DFT results

At the rev-vdW-DF2 level, MoSnS4 (#12) shows a mean Mo-site bond distance (CN = 6) of 2.433 Å.
At the DFT (PBE) level, Ti2Nb3MoN6 (#8) shows a mean Mo-site bond distance (CN = 6) of 2.209 Å.
At the rev-vdW-DF2 level, Mo2TiS6 (C2/m) shows a mean Mo-site bond distance (CN = 6) of 2.444 Å.